Formula & Case & Theory & Remark & Result \\
\hline
N-doped Pca2₁ Hf$_{0.5}$Zr$_{0.5}$O$_{2}$ with N substituting on 6.25% of the anion sublattice and compensating O vacancies on 3.12% of O sites & stress-free, one quasi-random Hf16Zr16O58N4 cell, single domain, axis 1 the long one and 3 along the polarization as counted from fluorite & GGA-PBEsol & not checked against measurements & stress-form piezoelectric constant (e31) -0.21 C/m²; stress-form piezoelectric constant (e32) -0.98 C/m²; stress-form piezoelectric constant (e15) -0.03 C/m²; stress-form piezoelectric constant (e24) 1.00 C/m² \\
Y-doped ferroelectric ZrO$_{2}$ (Pca21, 12.5% cation substitution, 3.12% of O sites vacant for charge compensation) with dopants filling adjacent (001) cation planes one after another & stress-free, Zr28Y4O62 cell, single domain, axis 1 the long one and 3 along the polarization as counted from fluorite & r²SCAN+rVV10 & not checked against measurements; the polar phase is strongly distorted & stress-form piezoelectric constant (e31) 1.54 C/m²; stress-form piezoelectric constant (e32) -1.17 C/m²; stress-form piezoelectric constant (e15) 0.19 C/m²; stress-form piezoelectric constant (e24) 1.00 C/m² \\
polar orthorhombic (Pca21) ZrO2 with Er on 6.25% of the cation sites and compensating vacancies on 1.56% of the O sites & (001) film at -2% biaxial strain, one quasi-random Zr30Er2O63 cell, single domain, axis 1 the long one and 3 along the polarization as counted from fluorite & LDA & not checked against measurements & stress-form piezoelectric constant (e31) 0.06 C/m²; stress-form piezoelectric constant (e32) -1.93 C/m²; stress-form piezoelectric constant (e15) 0.11 C/m²; stress-form piezoelectric constant (e24) 0.93 C/m² \\
polar orthorhombic (Pca21) Hf0.5Zr0.5O2 with Al on 12.5% of the cation sites, Si on 6.25% of the cation sites and compensating vacancies on 3.12% of the O sites & stress-free, one quasi-random Hf13Zr13Al4Si2O62 cell, single domain, axis 1 the long one and 3 along the polarization as counted from fluorite & LDA & not checked against measurements & stress-form piezoelectric constant (e31) -0.59 C/m²; stress-form piezoelectric constant (e32) -1.08 C/m²; stress-form piezoelectric constant (e15) 0.13 C/m²; stress-form piezoelectric constant (e24) 1.21 C/m² \\
orthorhombic Pca21 HfO$_{2}$ in which Y atoms clustered next to one another take 12.5% of the metal sites and 3.12% of the O atoms are removed to balance the charge & stress-free, Hf28Y4O62 cell, single domain, axis 1 the long one and 3 along the polarization as counted from fluorite & r²SCAN+rVV10 & not checked against measurements & stress-form piezoelectric constant (e31) 0.26 C/m²; stress-form piezoelectric constant (e32) -1.06 C/m²; stress-form piezoelectric constant (e15) 0.27 C/m²; stress-form piezoelectric constant (e24) 0.80 C/m² \\
aluminum-doped ZrO$_{2}$ in the polar Pca2_1 phase, Al on 6.25% of cation sites with compensating V_O on 1.56% of O sites & (111) film at -1% biaxial strain, one quasi-random Zr30Al2O63 cell, single domain, axis 1 the long one and 3 along the polarization as counted from fluorite & r²SCAN+rVV10 & not checked against measurements; the polar phase is strongly distorted & stress-form piezoelectric constant (e31) -0.40 C/m²; stress-form piezoelectric constant (e32) -2.51 C/m²; stress-form piezoelectric constant (e15) 0.12 C/m²; stress-form piezoelectric constant (e24) 1.07 C/m² \\
magnesium-doped Hf$_{0.5}$Zr$_{0.5}$O$_{2}$ in the polar Pca2_1 phase, Mg on 3.12% of cation sites with compensating V_O on 1.56% of O sites & (001) film at -2% biaxial strain, one quasi-random Zr16Hf15MgO63 cell, single domain, axis 1 the long one and 3 along the polarization as counted from fluorite & LDA & not checked against measurements & stress-form piezoelectric constant (e31) -0.21 C/m²; stress-form piezoelectric constant (e32) -1.61 C/m²; stress-form piezoelectric constant (e15) 0.07 C/m²; stress-form piezoelectric constant (e24) 0.93 C/m² \\
calcium- and tantalum-codoped wurtzite GaN, with 33.3% and 16.7% of cation sites occupied, respectively & stress-free, one quasi-random Ga24Ca16Ta8N48 cell, single domain & r²SCAN+rVV10 & not checked against measurements & stress-form piezoelectric constant (e31) -0.20 C/m²; stress-form piezoelectric constant (e15) -0.33 C/m²; effective piezoelectric stress coefficient e$_{31}$,f of a clamped film -1.10 C/m² \\
w-GaN:Sb with Sb at 25% of cation sites & stress-free, one quasi-random Ga36Sb12N48 cell, single domain & GGA-PBEsol & not checked against measurements; the gap is narrow, which makes responses unsure & stress-form piezoelectric constant (e31) 0.34 C/m²; stress-form piezoelectric constant (e15) -0.21 C/m²; effective piezoelectric stress coefficient e$_{31}$,f of a clamped film 0.51 C/m² \\
wurtzite GaN with Ca on 33.3% of the cation sites and Nb on 16.7% of the cation sites & stress-free, one quasi-random Ga24Ca16Nb8N48 cell, single domain & r²SCAN & not checked against measurements & stress-form piezoelectric constant (e31) -0.35 C/m²; stress-form piezoelectric constant (e15) -0.18 C/m²; effective piezoelectric stress coefficient e$_{31}$,f of a clamped film -0.70 C/m² \\
Ti-alloyed polar Pca2₁ ZrO$_{2}$ with Ti on 25% of cation sites & stress-free, one quasi-random Zr24Ti8O64 cell, single domain, axis 1 the long one and 3 along the polarization as counted from fluorite & r²SCAN+rVV10 & not checked against measurements & stress-form piezoelectric constant (e31) -5.96 C/m²; stress-form piezoelectric constant (e32) -4.19 C/m²; stress-form piezoelectric constant (e15) -0.92 C/m²; stress-form piezoelectric constant (e24) 0.38 C/m² \\
wurtzite AlN with Mg on 33.3% of the cation sites and Ta on 16.7% of the cation sites & stress-free, one quasi-random Al24Mg16Ta8N48 cell, single domain & GGA-PBEsol & not checked against measurements & stress-form piezoelectric constant (e31) -0.61 C/m²; stress-form piezoelectric constant (e15) -0.19 C/m²; effective piezoelectric stress coefficient e$_{31}$,f of a clamped film -4.01 C/m² \\